Calculated properties

Zn2NCl (010) surface (space group Pna21, No. 33), 7.3 Å thick film by PBEsol → nearest-neighbor distance averaged over all atoms 1.954 Å, geometric slab thickness excluding atomic radii 5.884 Å, minimum nearest-neighbour distance 1.814 Å
orthorhombic NiGe (010) surface (space group Pnma, No. 62), 5.2 Å thick film by PBEsol → nearest-neighbor distance averaged over all atoms 2.310 Å, geometric slab thickness excluding atomic radii 3.367 Å, minimum nearest-neighbour distance 2.306 Å